[r2SCAN] Si6SnC2Ge3 (Fmm2): E_form = 0.30 eV/atom
[LDA] Al4 Ni1 Sc3 (Im-3m): E_form = -0.36 eV/atom
[r2SCAN] Au4 Sc3 Zr1 (I4mm): E_form = -0.65 eV/atom
[r2SCAN] As3 Ga2 In2 Sb1 (P3m1): E_form = -0.34 eV/atom
[LDA] W4SSe7 (P3m1) (remark: doubtful: it includes the strain energy of another functional's geometry): E_form = -0.34 eV/atom
[HSE06] ordered GeS1.5Se0.5 (Pm) (remark: doubtful: it includes the strain energy of another functional's geometry): E_form = -0.19 eV/atom
[r2SCAN] Al1 Pt7 (Fm-3m): E_form = -0.35 eV/atom
[PBEsol] As1 O8 V1 Y2 (I-4m2): E_form = -2.78 eV/atom